crystal & method & remark & E$_{TS}$ − E$_{IS}$, with the adsorbed reactant as initial state [eV] \\
\hline
*CH$_3$CNHCH$_2$ → *CH$_3$CNHCH + *H over Ru(0001) & rev-vdW-DF2 & this method missed its lab check & 0.41 \\
the reaction SiH2F* → SiHF* + H* on Mo(321) & RPBE//rev-vdW-DF2 & - & 0.06 \\